DFT results

Mg2TaN3 (100) surface [Cmc21, orthorhombic], thickness t = 15.2 Å by HSE06 => ionization energy 5.41 eV
ordered Ba0.5Sr0.5O (11-20) surface [P-6m2, hexagonal], thickness t = 9.1 Å by HSE06 => ionization energy 2.91 eV
Sb2S3, ultrathin sheet by HSE06 => ionization energy 5.35 eV
cotunnite-type MnF2 (001) surface, thickness t = 6.9 Å by r2SCAN+rVV10 (remark: not the ground state) => ionization energy 6.02 eV
MgCdZnSe3 (11-20) surface [P3m1, trigonal], thickness t = 6.2 Å by LDA => ionization energy 5.97 eV
Zn2HfO4 (010) surface [Pbam, orthorhombic], thickness t = 14.4 Å by HSE06 => ionization energy 6.92 eV
BaHOBr (010) surface [Pnma, orthorhombic], thickness t = 8.6 Å by HLE17 => ionization energy 7.49 eV
Cs2TeCl4Br2 [I4/mmm], (100) surface, 15.1 Å film by PBEsol+D3(BJ) => ionization energy 6.27 eV
CoCl3 [C2/m, monoclinic], ultrathin sheet, 2-layer by HISS => ionization energy 8.87 eV
BaZrP2 (11-20) surface [R-3m, rhombohedral], thickness t = 7.8 Å by r2SCAN => ionization energy 3.43 eV
Ca2MnI6, sheet by PBEsol => ionization energy 5.88 eV
Ga4BP4Sb, slab cut parallel to the (11-20) plane, ca. 8 Å thick, in the ordered crystal's own setting, outermost P sites occupied by As by PBEsol => ionization energy 4.75 eV
MnBiSe2Br, slab cut parallel to the (001) plane, approximately 13 Å thick by r2SCAN (remark: not the ground state) => ionization energy 4.30 eV
KSnH (010) surface [P21/m, monoclinic], thickness t = 9.2 Å by PBEsol => ionization energy 3.09 eV
CsY2TlSe4 (11-20) surface [P-6m2, hexagonal], thickness t = 10.3 Å by PBEsol => ionization energy 4.11 eV
Cu2InAlTe4 (100) surface [I-4, tetragonal], thickness t = 6.1 Å by HISS+SOC => ionization energy 5.46 eV
Pd3Zn2O8 [C2/m], (100) surface, 9.4 Å film by rMS-RPBEl => ionization energy 6.45 eV
ordered Si0.5Ge0.5 (001) surface [P4122, tetragonal], 4.2 Å thick hydrogen-passivated film by optB86b-vdW => ionization energy 5.60 eV
ZnO2 (001) surface [Pa-3, cubic], thickness t = 7.3 Å by HSE12 => ionization energy 6.39 eV
Bi2S2Se, ultrathin sheet by r2SCAN => ionization energy 6.64 eV
SrAc2S2H4 (100) surface [I4/mmm, tetragonal], thickness t = 6.2 Å by r2SCAN => ionization energy 3.71 eV
YInSnBr6 (11-20) surface [P312, trigonal], thickness t = 11.1 Å by r2SCAN => ionization energy 6.32 eV
hexagonal Gd2O2S (11-20) surface, thickness t = 3.8 Å by HSE03 => ionization energy 5.35 eV
LiCl2 (100) surface [P-1, triclinic], thickness t = 7.0 Å by BLYP+D3 => ionization energy 7.00 eV
AgZnInTe3 (010) surface [Cm, monoclinic], thickness t = 4.5 Å by HSE06 => ionization energy 5.67 eV
PbO2 (001) surface [Pnma, orthorhombic], thickness t = 8.5 Å by BEEF-vdW (remark: doubtful: the cells may differ in a second way, such as a distortion that only some of them made, so their differences needn't come from the stated change) => ionization energy 8.23 eV
CsRbPdSe2 (010) surface [Imm2, orthorhombic], thickness t = 19.0 Å by LDA => ionization energy 4.04 eV
InGa2Te2Se [Cm, monoclinic], ultrathin sheet, 2-layer by HSE06+D3 => ionization energy 5.41 eV
MgZn2Te3 [I-4m2], (100) surface, 8.7 Å film by LDA => ionization energy 5.61 eV
ordered InP0.8Sb0.2 (010) surface [Imm2, orthorhombic], thickness t = 10.6 Å by PBEsol => ionization energy 4.63 eV
In2STe2 (100) surface [Imm2, orthorhombic], thickness t = 4.4 Å by r2SCAN+D4 => ionization energy 5.79 eV
BeCd2SeTe2 [I-4m2], (100) surface, 8.5 Å film by r2SCAN => ionization energy 5.40 eV